First-principles data

crystal & symmetry & theory & result \\
\hline
Ac₂CuMnO₆ & C2/m & r2SCAN+U & closest Mn–O contact distance 1.92 Å; closest Cu–O contact distance 1.97 Å; closest Ac–O contact distance 2.62 Å \\
Ag₅Au₆Ge & Immm & r²SCAN & Fermi-level density of states g(EF) in the presence of SOC 0.31 per eV per atom \\
Mo₂Fe₃Ni & P6₃/mmc & r²SCAN & Mo 4d projected DOS at the Fermi level (states/eV per Mo atom) 1.10; Fe 3d projected DOS at the Fermi level (states/eV per Fe atom) 0.89; Ni 3d projected DOS at the Fermi level (states/eV per Ni atom) 0.86 \\
RbKTiO₃ & P2₁/m & r²SCAN & hole eff. mass (b direction) 1.2 m0; effective mass of holes at an angle of 10° to [101] 8.9 m0; effective mass of holes at an angle of 9° to [10−1] 26 m0 \\
C₁₁H₉BrN₄S & Pc & r2SCAN+rVV10 & closest C–H contact distance 1.08 Å; closest C–N contact distance 1.29 Å; closest N–N contact distance 1.36 Å; closest C–C contact distance 1.38 Å; closest C–S contact distance 1.72 Å; closest C–Br contact distance 1.90 Å \\
Sr₃Ag₄Ge₄ & Immm & r²SCAN & shear modulus μ 27.7 GPa; modulus of elasticity 71.7 GPa; Poisson's ratio (μ) 0.29; D_calc 6.23 g/cm^3; K 56.6 GPa; universal anisotropy factor AU 0.23 \\
Ti₂Co₂Rh₂ZnAl & P-4m2 & r²SCAN & closest Rh–Al contact distance 2.56 Å; closest Ti–Rh contact distance 2.56 Å; closest Ti–Co contact distance 2.57 Å; closest Co–Zn contact distance 2.58 Å \\
NaAgInCl6 & P312 & r2SCAN+rVV10 & 4d-projected electron count per Ag site in the occupied bands 9.6; barycentre of the filled part of the Ag 4d band referenced to the Fermi energy -3.17 eV; 5s-projected electron count per In site in the occupied bands 0.8; barycentre of the filled part of the In 5s band referenced to the Fermi energy -6.99 eV; 5p-projected electron count per In site in the occupied bands 1.4; 3p-projected electron count per Cl site in the occupied bands 5.5 \\